Computed values

LaPdSi in P6$_3$/mmc | r2SCAN meta-GGA | C11: 158 GPa | C12: 98.6 GPa | C13: 61.6 GPa | C33: 125 GPa | C44: 30.7 GPa
Na2LiBiCl6 in R3 | r2SCAN+rVV10 | m$_e$* (DOS): 7.0 mₑ | effective density of states for electrons at T = 300 K: 4.7e+20 per cm³ | energy distance from the lowest conduction band to the next: 0.04 eV | effective mass of a hole (m*$_h$): 7.6 mₑ | hole DOS effective mass: 13 mₑ | effective valence band density of states (300 K): 1.2e+21 per cm³
Nb3AsP6O24 in R3 | r2SCAN meta-GGA | principal EFG component V$_{zz}$ at the As site: -3.84 ×10²¹ V/m² | As quadrupolar asymmetry parameter η$_Q$: 0.00 | magnitude of e²qQ/h at the As site: 28.9 MHz | max. NQR freq. (As): 14.4 MHz
Ba$_2$InSbTe$_5$ in Pnma | r2SCAN+rVV10 | magnitude of e²qQ/h at the Sb site: 111 MHz | max. NQR freq. (Sb): 33.1 MHz
NbMnNiPt in Pmmm | r2SCAN meta-GGA | Pt 5d orbital occupancy per atom: 8.9 | normalized first moment of the occupied Pt 5d projected density of states about E$_F$: -4.45 eV
Mg3TiIr4 in P4/mmm | r2SCAN meta-GGA | average volume per atom: 14.6 A^3/atom
C$_{16}$H$_{14}$O$_2$ in P2$_1$2$_1$2 | r2SCAN+rVV10 | electron effective mass m$_e$* along the c direction: 3.4 mₑ | electron effective mass along a: 3.5 mₑ | m$_e$*[010]: 5.1 mₑ
BaHfSeS$_2$ in P4/mmm | r2SCAN+rVV10 | magnitude of e²qQ/h at the S site: 2.27 MHz | max. NQR freq. (S): 1.16 MHz
BaAgTeBr in P4/nmm | HSE06 hybrid DFT | calculated minimum direct band gap: 1.60 eV | calculated E$_{gap}$ with SO coupling: 1.42 eV | calculated min. direct gap (incl. SOC): 1.42 eV
Sc$_4$PtAl$_3$ in P4/mmm | r2SCAN meta-GGA | calculated E$_{gap}$ with SO coupling: 0.00 eV
TiCuGa in P-6m2 | r2SCAN meta-GGA | formation energy per atom: -0.37 eV per atom
Ti$_3$MoGa$_2$C$_2$ in P3m1 | r2SCAN meta-GGA | average QTAIM charge of Ti: 1.51 e | average QTAIM charge of Mo: 0.84 e | average QTAIM charge of Ga: -0.78 e | average QTAIM charge of C: -1.90 e
ScPt$_5$As in P4/mmm | HSE06 hybrid DFT | calculated E$_{gap}$ with SO coupling: 0.00 eV
Ti$_8$ZnBi$_2$ in C2/m | r2SCAN meta-GGA | modulus of rigidity: 46.8 GPa | E-modulus: 121 GPa | ν: 0.29 | theoretical density: 7.04 g/cm³ | K: 97.2 GPa | universal elastic anisotropy index: 1.8
Tl$_2$TiO$_3$ in Pnma | r2SCAN meta-GGA | r2SCAN gap without SOC: 2.36 eV
K$_2$B$_6$H$_6$ in Fm-3m | HSE06 hybrid DFT | calculated minimum direct band gap: 6.02 eV | calculated E$_{gap}$ with SO coupling: 6.02 eV